Computed values

[harmonic transition-state theory on r²SCAN+rVV10//rev-vdW-DF2] the reaction RuCp2* → Ru(Cp)* + (Cp)* on Ru(10-15) precovered with 1.8 (Cp) per nm², 1.69 nm² cell (remark: the same calculation in rev-vdW-DF2 missed its lab check on clean surfaces' barriers; the barrier may be too high, as the path starts above the reactants' lowest state; may be too fast, as any rise to the separated fragments isn't counted): log10(k1/s⁻¹), forward step, T = 200 °C = 6.1, log10(k1/s⁻¹), forward step, T = 300 °C = 7.3, log10(k1/s⁻¹), forward step, T = 400 °C = 8.1, log10 of the reactive sticking probability at 300 °C, assuming no blocking by the layer = 0.0